Task: estimate the r2SCAN with HSE06's shift result for a-Ge–Se–S (21 at.% Ge, 46 at.% Se and 33 at.% S) (remark: a learned potential made the glass).
Answer: refractive index at 1550 nm 2.263

Task: estimate the r2SCAN+rVV10 result for a-In–Ge–As–Te (8 at.% In, 9 at.% Ge, 10 at.% As and 73 at.% Te) (remark: a learned potential made the glass; this method failed its lab check; its conductivities tend to be low).
Answer: Allen-Feldman thermal conductivity (600 K) 0.130 W/(m K)

Q: What does r²SCAN give for amorphous W58Al21Zr21 (remark: a learned potential made the glass; this method failed its lab check)?
A: The total thermal conductivity (100 K) is 1.79 W/(m K), the total thermal conductivity (150 K) is 2.55 W/(m K), the total thermal conductivity (200 K) is 3.29 W/(m K), the total thermal conductivity (250 K) is 4.02 W/(m K), the total thermal conductivity (400 K) is 6.24 W/(m K) and the total thermal conductivity (500 K) is 7.75 W/(m K).

Q: What does r2SCAN+rVV10 give for a-Ge–Sb–Se (40 at.% Ge, 29 at.% Sb and 31 at.% Se) (remark: a learned potential made the glass)?
A: The harmonic heat capacity (100 K) is 0.202 J/(g K), the harmonic heat capacity (150 K) is 0.238 J/(g K), the harmonic heat capacity (200 K) is 0.255 J/(g K), the harmonic heat capacity (250 K) is 0.264 J/(g K), the harmonic heat capacity (300 K) is 0.269 J/(g K) and the harmonic heat capacity (400 K) is 0.274 J/(g K).

Q: What does r2SCAN+rVV10 give for a-Ge–Se–S (31 at.% Ge, 57 at.% Se and 12 at.% S) (remark: a learned potential made the glass; its conductivities tend to be high)?
A: The Cahill-Pohl minimum thermal conductivity at 300 K is 0.27 W/(m K), the Cahill-Pohl minimum thermal conductivity at high temperature is 0.28 W/(m K), the longitudinal speed of sound is 2.31 km/s and the transverse speed of sound is 1.27 km/s.

Task: estimate the r2SCAN+rVV10 result for amorphous In74Si26 oxide (remark: a learned potential made the glass).
Answer: harmonic heat capacity (100 K) 0.178 J/(g K), harmonic heat capacity (150 K) 0.259 J/(g K), harmonic heat capacity (200 K) 0.322 J/(g K), harmonic heat capacity (250 K) 0.370 J/(g K), harmonic heat capacity (300 K) 0.407 J/(g K) and harmonic heat capacity (400 K) 0.455 J/(g K)

Q: What does r2SCAN+rVV10 give for amorphous aluminum lanthanum hafnium oxide (La/(Al+La+Hf) = 0.18, Hf/(Al+La+Hf) = 0.07) (remark: a learned potential made the glass)?
A: The electronic dielectric constant is 3.22 and the static dielectric constant is 13.5.

Q: What does r2SCAN+rVV10 give for a-Sn–Ge–Si–S (9 at.% Sn, 50 at.% Ge, 11 at.% Si and 30 at.% S) (remark: a learned potential made the glass)?
A: The density is 4.23 g/cm³.